DFT results

Compound, Symmetry, Case, Theory, Remark, Result
Mg3Cu8In, P3m1, -, HSE06, -, DOS within ~0.4 eV of E_F 0.271 states/eV per atom
alpha-FeSi2, -, "substitutional ruthenium on the iron site (Ru_Fe), substitution level 1/8", PBEsol, -, DOS within ~0.4 eV of E_F 0.402 states/eV per atom
YScSn, P4/nmm, -, PBEsol, -, DOS within ~0.4 eV of E_F 1.112 states/eV per atom
Rh4Ge3Si, Pm, -, optB88-vdW, -, DOS within ~0.4 eV of E_F 0.449 states/eV per atom
TaW5Mo2, I4/mmm, -, PBEsol, -, DOS within ~0.4 eV of E_F 0.448 states/eV per atom
Hf2NiCu3Al2, P3m1, -, r²SCAN, -, DOS within ~0.4 eV of E_F 0.396 states/eV per atom
NbVNi, Amm2, "substitutional zirconium on the vanadium site (Zr_V) (site 1 of 3), substitution level 1/12", HSE06, -, DOS within ~0.4 eV of E_F 0.736 states/eV per atom
SrPtAs, I41md, -, PBEsol, -, DOS within ~0.4 eV of E_F 0.411 states/eV per atom
Fe2Pt5Pd5, C2/m, "substitutional zinc on the palladium site (Zn_Pd) (next to 2 Fe, 4 Pd and 6 Pt), substitution level 1/15", PBEsol, -, DOS within ~0.4 eV of E_F 0.934 states/eV per atom; spin polarisation in the vicinity of the Fermi level -12.63 %; net spin magnetization integrated over the cell 26.17 μB; maximum local spin moment 3.240 μB
Ti6CN2O3, P-1, -, PBEsol, doubtful: it relaxed to a cell whose proportions differ from the given one's by over 8%, DOS within ~0.4 eV of E_F 0.404 states/eV per atom
TaNb2AlB8, P6/mmm, "substitutional tungsten on the tantalum site (W_Ta), substitution level 1/4", LDA, -, DOS within ~0.4 eV of E_F 0.261 states/eV per atom
Zr3TiCo2Ni2Ge4, Pm, -, HSE06, -, DOS within ~0.4 eV of E_F 0.415 states/eV per atom; ΔE_mix vs. Pmc21 Zr2CoNiGe2 and Pmc21 Ti2CoNiGe2 6.575 meV atom⁻¹
TaNb14Mo, P4/mmm, -, HSE12s, -, DOS within ~0.4 eV of E_F 1.167 states/eV per atom
Y4AuGaO, P21/m, "neutral Ga-on-Y antisite (next to 1 O), 28-atom cell", HSEsol, -, DOS within ~0.4 eV of E_F 0.336 states/eV per atom
HfWSi, Pnma, "substitutional iridium on the tungsten site (Ir_W), substitution level 1/8", HSE06, -, DOS within ~0.4 eV of E_F 0.356 states/eV per atom
Zr8In2C3N3, P-3m1, "neutral N vacancy (site 2 of 2), 48-atom cell", optB88-vdW, -, DOS within ~0.4 eV of E_F 0.342 states/eV per atom